Computed values

Formula	Case	Functional	Remark	Result
gaseous NH3	-	PBE0-D3(BJ)	-	molecular dipole moment 1.52 D; ε_HOMO -7.71 eV; calculated frontier orbital energy gap 7.44 eV; zero-point vibrational energy (ZPVE) 90.6 kJ/mol; standard entropy S° at 298 K 192 J/(mol K); harmonic IR peak position of the most intense band 1034 cm⁻¹
amorphous In-Ga oxide (In:Ga = 1:5)	O atom (bonded to 2 Ga; to 3 Ga without the defect; 2.50 Å from the defect) at an O vacancy (charge +2; the missing O was bonded to 2 In and 2 Ga; nearest metals Ga at 2.0 Å, In at 2.4 Å, In at 3.0 Å, Ga at 3.1 Å and In at 3.3 Å)	r2SCAN	not checked against measurements; a learned potential made the glass; includes a lasting rearrangement of the glass; without the cell's charged background, about 0.2 eV higher per unit of positive charge; with the core hole its sign may differ	initial-state O 1s binding energy relative to the average for oxygen in the defect-free film -0.47 eV; initial-state ΔBE(O 1s) vs. the same atom without the defect -0.51 eV